Simulation summary

Within DFT (r2SCAN), Be16Co6V (Fd-3m) (nonmagnetic calculation) is found to have a density of 4.42 g/cm³, a cohesive energy of 4.03 eV/atom and a states at Fermi level of 0.91 per eV per atom. W11B4P4 (P-4m2) was studied in DFT (r2SCAN), where its density equals 14.77 g/cm³, its energy above competing phases equals 164 meV/atom, its cohesive energy equals 6.81 eV/atom and its states at Fermi level equals 0.40 per eV per atom. Within DFT (r2SCAN), BaPd2Bi2 (P21/m) is found to have a density of 9.62 g/cm³, an energy above competing phases of -60 meV/atom, a cohesive energy of 3.66 eV/atom and a states at Fermi level of 0.50 per eV per atom. Within DFT (PBE), Mg2BiI (I-42d) is found to have a density of 4.12 g/cm³, an energy above competing phases of 130 meV/atom and a cohesive energy of 2.12 eV/atom. NpKO4 (P4/nmm) was studied in DFT (r2SCAN), where its density equals 5.87 g/cm³, its energy above competing phases equals 151 meV/atom and its cohesive energy equals 5.27 eV/atom. LuNi2H6 (P6/mmm) was studied in DFT (r2SCAN), where its density equals 7.69 g/cm³, its energy above competing phases equals -26 meV/atom, its cohesive energy equals 3.43 eV/atom and its states at Fermi level equals 0.08 per eV per atom. Cs2Tl2Al3F13 (P4mm) was studied in DFT (r2SCAN), where its density equals 5.43 g/cm³, its energy above competing phases equals 41 meV/atom and its cohesive energy equals 4.71 eV/atom. KMnCl3 (Pnma) was studied in r2SCAN+U, where its density equals 2.68 g/cm³ and its energy above competing phases equals 5 meV/atom. Measurements on KMnCl3 (tetragonal perovskite) find a density of 2.67 g/cm³ (flotation in toluene). Pd2Mn4Ba3As6 (I4/mmm) was studied in DFT (r2SCAN), where its density equals 6.17 g/cm³, its energy above competing phases equals 24 meV/atom, its cohesive energy equals 3.88 eV/atom and its states at Fermi level equals 0.25 per eV per atom. NiMnO5As (C2/c) was studied in PBE+U, where its density equals 4.60 g/cm³. Cu4Ir5Ni (P4/n) was studied in DFT (PBE), where its density equals 15.98 g/cm³, its energy above competing phases equals 64 meV/atom, its cohesive energy equals 5.49 eV/atom and its states at Fermi level equals 0.87 per eV per atom. Within DFT (r2SCAN), PbCdK2 (Cmcm) is found to have a density of 4.26 g/cm³, an energy above competing phases of -36 meV/atom and a cohesive energy of 1.67 eV/atom. ordered Ta0.5Nb0.5C (P63/mmc) was studied in DFT (r2SCAN), where its density equals 11.09 g/cm³, its cohesive energy equals 8.09 eV/atom and its states at Fermi level equals 0.174 per eV per atom. Within r2SCAN+U, Ra3CoO4 (C2/c) is found to have a density of 8.18 g/cm³. Within r2SCAN+rVV10, Sn2LaKO6 (I-42m) is found to have a density of 6.47 g/cm³ and a cohesive energy of 5.34 eV/atom. Within r2SCAN+rVV10, pavonite (Bi3AgS5) is found to have a density of 6.76 g/cm³, an energy above competing phases of -2 meV/atom and a cohesive energy of 3.31 eV/atom. Experimentally, Bi3AgS5 (C2/m) has a density of 6.72 g/cm³ (calculated from measured unit cell, X-ray density). Fe2O5As (C2/m) was studied in DFT (r2SCAN), where its density equals 4.30 g/cm³, its energy above competing phases equals 68 meV/atom and its cohesive energy equals 4.77 eV/atom. Within r2SCAN+U, RhCoCl6 (C2) is found to have a density of 3.34 g/cm³, an energy above competing phases of 31 meV/atom and a states at Fermi level of 0.71 per eV per atom. SnLi2Se3 (Cc) was studied in optB86b-vdW, where its density equals 4.00 g/cm³. Measurements on SnLi2Se3 (monoclinic) find a density of 4.078 g/cm³ (single crystal, calculated from X-ray cell). IrSc2Ge2 (C2/m) was studied in DFT (r2SCAN), where its density equals 7.83 g/cm³, its energy above competing phases equals 25 meV/atom, its cohesive energy equals 5.54 eV/atom and its states at Fermi level equals 0.41 per eV per atom. Be3SrO4 (P-62c) was studied in DFT (r2SCAN), where its density equals 3.65 g/cm³, its energy above competing phases equals -10 meV/atom and its cohesive energy equals 6.06 eV/atom. As3PO2S4 (P-1) was studied in r2SCAN+D4, where its density equals 2.99 g/cm³ and its energy above competing phases equals 142 meV/atom. Tl3Fe3O3(AsO4)2 (C2) was studied in DFT (r2SCAN), where its density equals 5.85 g/cm³, its energy above competing phases equals 53 meV/atom and its cohesive energy equals 4.37 eV/atom. Within DFT (r2SCAN), Na2ZnSn5 (C2) is found to have a density of 5.15 g/cm³, a cohesive energy of 2.65 eV/atom and a states at Fermi level of 0.00 per eV per atom.